a-Al2O3 functionalized with OH at 7.2 groups/nm², surface Al atom (bonded to 5 O, and to O of the adsorbate; 1.9 Å below the adsorbate-free surface's top heavy atom) beside intact adsorbed SiMe3(OMe), surface coverage 0.90 nm⁻²
functional: HSE06 ΔSCF on r²SCAN+rVV10 geometries
remark: its lab check passed, but had no case like this; one small patch, and a learned potential made the glass; the surface is metastable, as it has a lower form; its calibration, in a metal, may not carry over
Al 2p3/2 core-level binding energy (CLBE, from the surface's pre-adsorption vacuum level, aligned to one measured peak): 79.91 eV